Q: What does DFT-PBEsol give for a substitutional Pt impurity at the Cu site (Pt(Cu)) (site 2 of 3) in Cu5 Pd1 Y6 [Cmmm] (1/15 substitution)?
A: The substitution energy E_sub is -1.98 eV.

Task: estimate the DFT-HSE06 result for Au substituting for Zn in BaSrPd2Zn2 [P-3m1] (1 in 8) (remark: doubtful).
Answer: average DOS within approximately ±0.4 eV of the Fermi level 0.322 states/eV per atom

Task: estimate the DFT-PBEsol result for a neutral O vacancy (V(O)) (next to 1 Co, 2 Cr and 1 Fe) in Co1 Cr1 Fe1 O4 [Imma] (28-atom simulation cell, with respect to the elemental phases) (remark: not the ground state; doubtful).
Answer: formation enthalpy 4.20 eV

Q: What does DFT-r2SCAN give for a neutral Pd vacancy (V(Pd)) (next to 5 Pd, 8 Zn and 1 Zr) in Pd4 Zn5 Zr1 [P4/mmm] (cell size N_atoms = 40)?
A: The average DOS within approximately ±0.4 eV of the Fermi level is 0.424 states/eV per atom.